When Pt4S2SeOTe4 in Cm is calculated with r2SCAN+rVV10+SOC, the D(E) averaged from about 0.4 eV below to about 0.4 eV above EF is 0.244 states/eV per atom.
When HfSSe in P3m1 (P = 2 GPa) is calculated with HSE06+D3(BJ), the computed energy gap is 0.73 eV.
When KLuSe2 in P-3m1 (-1% biaxial strain in the (10-10) plane) is calculated with RS-DDH, the computed lowest direct band-gap energy E_dir is 3.873 eV.
When AsNa3Sb2Sr3 in P-62m is calculated with MS1, the atomic volume is 30.9 A^3/atom.
When CdPtW in P4/nmm is calculated with r2SCAN meta-GGA, the atomic volume is 16.9 A^3/atom.
We ran DFT (PBEsol) on RbPBr6 in C2/m (+1.5% biaxial strain in the (001) plane) and found that its E_strained − E_unstrained is 0.337 meV atom⁻¹ and its mean in-plane stress σ∥ (positive = tensile) is 0.132 GPa.
When CaMn2Sb2 in P21/m is calculated with HSE06 hybrid DFT (remark: doubtful), the atomic volume is 26.4 A^3/atom.
We ran HSE06 hybrid DFT on Al2BP2As in P3m1 (-0.5% biaxial strain in the (10-10) plane) and found that its computed energy gap is 1.73 eV.
We ran PET-OMat-S (machine-learned potential) on KLiGeCl6 in F-43m and found that its atomic volume is 26.2 A^3/atom.
We ran DFT-LDA on Ti2MoSb in P4/mmm and found that its D(E) averaged from about 0.2 eV below to about 0.2 eV above EF is 0.785 states/eV per atom and its mean carrier speed at the Fermi energy is 3.279 10⁵ m/s.
We ran Stillinger-Weber (force field) on CdHg3Se4 in P-43m and found that its energy relative to the composition-weighted average of CdSe and HgSe in their F-43m forms is 0.059 meV atom⁻¹.
When CuGe3NiO8 in Cm is calculated with SOGGA, the formation energy per atom is -1.34 eV atom⁻¹.
When MgAu2Se4 in I41/a is calculated with r2SCAN+D3(BJ), the me* is 0.75 m₀.
We ran EAM (force field) on PtPd2 in Cmcm (remark: without LO-TO splitting) and found that its ω_max(Γ) is 209 cm-1.
We ran r2SCAN+D3(BJ) on Bi2OSe2 in C2/m and found that its frequency of the lowest Γ-point optical mode (negative values denote imaginary frequencies) is 38.23 cm-1.
We ran vdW-DF-C09 on cubic double perovskite AlO6Sr2Ta and found that its formation energy per atom is -3.43 eV atom⁻¹.